Simulation summary

formula	symmetry	system	method	remark	quadrupole coupling eQVzz/h of ¹⁷O [MHz]	net spin on the atom (in its Voronoi cell) [electrons]
anatase TiO2	I41/amd, no. 141	substitutional Ni impurity at the Ti site (Ni_Ti), charge +1, spin 1/2, about Cs symmetry, nucleus: O with 1 Ni at 1.84 Å and 2 Ti at 1.95 to 1.97 Å, 3.65 Å from the atom with the most spin	r2SCAN on HSE06 geometries	a lower, rearranged state exists	-6.64	-0.011